formula	case	method	remark	thermodynamic threshold (T = 0 K) [eV]
loss of Br⁻ from InF2Br on gas-phase electron attachment to leave neutral InF2	-	PBE0-D3(BJ)//ωB97X-D3(BJ)	not checked against measurements	-0.18
the gas-phase dissociative ionization e⁻ + SiMe3(SMe) → SiMe2(SMe) + CH3⁺ + 2 e⁻	-	PBE0-D3(BJ)//ωB97X-D3(BJ)	not checked against measurements	13.69
the gas-phase dissociative ionization e⁻ + GeCl(NMe2) → GeCl⁺ + NMe2 + 2 e⁻	-	PBE0-D3(BJ)//ωB97X-D3(BJ)	not checked against measurements	10.64
gas-phase dissociative ionization e⁻ + RuCp(SiH3)(CO)2 → RuCp(CO)2 + SiH3⁺ + 2 e⁻	-	PBE0-D3(BJ)//ωB97X-D3(BJ)	not checked against measurements	11.28
gas-phase dissociative ionization e⁻ + GeCl3(acac) → GeCl2(acac) + Cl⁺ + 2 e⁻	acac: acetylacetonato	r²SCAN-D4//ωB97X-D3(BJ)	not checked against measurements	16.38
gas-phase dissociative electron attachment e⁻ + ZnEt2(PMe3) → ZnEt(PMe3)⁻ (as loosely held pieces) + C2H5	-	B2GP-PLYP-D3(BJ)//ωB97X-D3(BJ)	not checked against measurements	2.16
loss of F⁻ from CrO2F on gas-phase electron attachment to leave neutral CrO2	-	r²SCAN-D4//ωB97X-D3(BJ)	not checked against measurements; the double hybrid and the other functionals disagree	2.09
the gas-phase dissociative electron attachment e⁻ + SiH3OO → O2⁻ + SiH3	parent molecule: silylperoxyl radical	ωB97M-V//ωB97X-D3(BJ)	not checked against measurements	1.74